First-principles data

Compound & Symmetry & Theory & Result \\
\hline
Ti$_{4}$CrRh$_{3}$ & #123 & r2SCAN meta-GGA & mean Bader basin volume (Ti) 9.9 Å³; mean Bader basin volume (Cr) 16.4 Å³; mean Bader basin volume (Rh) 20.0 Å³ \\
C6H8AgN3O2 & P21 & r2SCAN+rVV10 & mean Bader basin volume (Ag) 24.7 Å³; mean Bader basin volume (C) 7.8 Å³; mean Bader basin volume (O) 16.9 Å³; mean Bader basin volume (N) 13.1 Å³; mean Bader basin volume (H) 4.7 Å³ \\
Hf4TaC5 & R-3m & r2SCAN meta-GGA & mean Bader basin volume (Hf) 11.0 Å³; mean Bader basin volume (Ta) 11.1 Å³; mean Bader basin volume (C) 13.4 Å³ \\
Rb$_{3}$Sr$_{2}$BiO$_{6}$ & #12 & r2SCAN meta-GGA & mean Bader basin volume (Rb) 24.4 Å³; mean Bader basin volume (Sr) 17.3 Å³; mean Bader basin volume (Bi) 13.6 Å³; mean Bader basin volume (O) 16.5 Å³ \\
Pd$_{14}$CuSi & #38 & r2SCAN meta-GGA & mean Bader basin volume (Pd) 15.2 Å³; mean Bader basin volume (Cu) 10.8 Å³; mean Bader basin volume (Si) 10.8 Å³ \\
orthorhombic lead magnesium tungstate & - & r2SCAN meta-GGA & mean Bader basin volume (Pb) 19.8 Å³; mean Bader basin volume (Mg) 4.7 Å³; mean Bader basin volume (W) 8.6 Å³; mean Bader basin volume (O) 12.9 Å³ \\
Ba$_{3}$MgSn$_{2}$O$_{9}$ & #164 & r2SCAN meta-GGA & mean Bader basin volume (Ba) 21.9 Å³; mean Bader basin volume (Mg) 4.6 Å³; mean Bader basin volume (Sn) 9.5 Å³; mean Bader basin volume (O) 13.6 Å³ \\
Ag$_{2}$Co$_{3}$F$_{8}$ & #12 & r2SCAN+U & mean Bader basin volume (Ag) 19.9 Å³; mean Bader basin volume (Co) 9.2 Å³; mean Bader basin volume (F) 14.0 Å³ \\
LaYPd$_{5}$Ga$_{2}$ & #123 & r2SCAN meta-GGA & mean Bader basin volume (La) 18.6 Å³; mean Bader basin volume (Y) 16.1 Å³; mean Bader basin volume (Pd) 19.8 Å³; mean Bader basin volume (Ga) 16.3 Å³ \\
La4NiAl & P21/m & r2SCAN meta-GGA & mean Bader basin volume (La) 28.0 Å³; mean Bader basin volume (Ni) 25.3 Å³; mean Bader basin volume (Al) 36.7 Å³ \\
YMg$_{4}$Ag & #189 & r2SCAN meta-GGA & mean Bader basin volume (Y) 21.2 Å³; mean Bader basin volume (Mg) 16.9 Å³; mean Bader basin volume (Ag) 46.6 Å³ \\
La$_{5}$Rh$_{2}$Sn & #140 & r2SCAN meta-GGA & mean Bader basin volume (La) 26.3 Å³; mean Bader basin volume (Rh) 29.3 Å³; mean Bader basin volume (Sn) 42.8 Å³ \\
RbKNaBi & #186 & r2SCAN+rVV10 & mean Bader basin volume (Rb) 34.5 Å³; mean Bader basin volume (K) 27.2 Å³; mean Bader basin volume (Na) 14.8 Å³; mean Bader basin volume (Bi) 85.4 Å³ \\
V4Rh3Pt & Pmma & r2SCAN meta-GGA & mean Bader basin volume (V) 9.8 Å³; mean Bader basin volume (Rh) 17.1 Å³; mean Bader basin volume (Pt) 19.3 Å³ \\
BiKrF$_{7}$ & #14 & r2SCAN+rVV10 & mean Bader basin volume (Bi) 11.9 Å³; mean Bader basin volume (Kr) 22.8 Å³; mean Bader basin volume (F) 15.9 Å³ \\
ordered Cd$_{0.5}$Zn$_{0.5}$Se & #62 & r2SCAN+rVV10 & mean Bader basin volume (Cd) 20.4 Å³; mean Bader basin volume (Zn) 14.6 Å³; mean Bader basin volume (Se) 31.1 Å³ \\
Ca2Pd3As5 & Ibam & r2SCAN meta-GGA & mean Bader basin volume (Ca) 14.3 Å³; mean Bader basin volume (Pd) 20.1 Å³; mean Bader basin volume (As) 21.8 Å³ \\
MgNi$_{4}$B & #191 & r2SCAN meta-GGA & mean Bader basin volume (Mg) 5.9 Å³; mean Bader basin volume (Ni) 13.6 Å³; mean Bader basin volume (B) 7.7 Å³ \\
Nb$_{14}$WSb & #65 & r2SCAN meta-GGA & mean Bader basin volume (Nb) 17.5 Å³; mean Bader basin volume (W) 21.0 Å³; mean Bader basin volume (Sb) 23.0 Å³ \\
Ba2Au6SiBi & R-3m & r2SCAN meta-GGA & mean Bader basin volume (Ba) 28.5 Å³; mean Bader basin volume (Au) 25.9 Å³; mean Bader basin volume (Si) 10.8 Å³; mean Bader basin volume (Bi) 31.9 Å³ \\
CsCoFe2Cl8 & P-1 & r2SCAN+U+rVV10 & mean Bader basin volume (Cs) 38.1 Å³; mean Bader basin volume (Co) 10.5 Å³; mean Bader basin volume (Fe) 12.2 Å³; mean Bader basin volume (Cl) 30.5 Å³ \\
K$_{2}$Na$_{3}$OsO$_{6}$ & #12 & r2SCAN meta-GGA & mean Bader basin volume (K) 18.1 Å³; mean Bader basin volume (Na) 9.1 Å³; mean Bader basin volume (Os) 9.7 Å³; mean Bader basin volume (O) 16.4 Å³ \\
C$_{10}$H$_{7}$F$_{3}$O$_{3}$ & #2 & r2SCAN+rVV10 & mean Bader basin volume (C) 8.7 Å³; mean Bader basin volume (H) 5.5 Å³; mean Bader basin volume (O) 15.3 Å³; mean Bader basin volume (F) 14.8 Å³ \\
MnAuGa & #187 & r2SCAN meta-GGA & mean Bader basin volume (Mn) 12.5 Å³; mean Bader basin volume (Au) 21.8 Å³; mean Bader basin volume (Ga) 15.3 Å³ \\
CaNbO$_{3}$ & #161 & r2SCAN meta-GGA & mean Bader basin volume (Ca) 12.2 Å³; mean Bader basin volume (Nb) 9.9 Å³; mean Bader basin volume (O) 13.3 Å³ \\
Sr$_{2}$Au$_{6}$Ga$_{3}$ & #167 & r2SCAN meta-GGA & mean Bader basin volume (Sr) 18.2 Å³; mean Bader basin volume (Au) 24.5 Å³; mean Bader basin volume (Ga) 14.6 Å³ \\
Ru$_{2}$HfGa & #123 & r2SCAN meta-GGA & mean Bader basin volume (Ru) 17.9 Å³; mean Bader basin volume (Hf) 11.9 Å³; mean Bader basin volume (Ga) 12.6 Å³ \\
YCuMg$_{14}$O$_{16}$ & #123 & r2SCAN meta-GGA & mean Bader basin volume (Y) 11.0 Å³; mean Bader basin volume (Cu) 10.7 Å³; mean Bader basin volume (Mg) 4.6 Å³; mean Bader basin volume (O) 14.3 Å³ \\
CrIrPd$_{2}$ & #123 & r2SCAN meta-GGA & mean Bader basin volume (Cr) 9.9 Å³; mean Bader basin volume (Ir) 17.7 Å³; mean Bader basin volume (Pd) 15.0 Å³ \\
CaMg$_{6}$Si$_{2}$ & #123 & r2SCAN meta-GGA & mean Bader basin volume (Ca) 15.3 Å³; mean Bader basin volume (Mg) 16.7 Å³; mean Bader basin volume (Si) 40.8 Å³ \\
Rb$_{2}$CdInBr$_{5}$ & #36 & r2SCAN+rVV10 & mean Bader basin volume (Rb) 28.8 Å³; mean Bader basin volume (Cd) 17.7 Å³; mean Bader basin volume (In) 34.2 Å³; mean Bader basin volume (Br) 40.0 Å³ \\
K$_{7}$BiO$_{2}$ & #65 & r2SCAN+rVV10 & mean Bader basin volume (K) 24.4 Å³; mean Bader basin volume (Bi) 90.2 Å³; mean Bader basin volume (O) 22.1 Å³ \\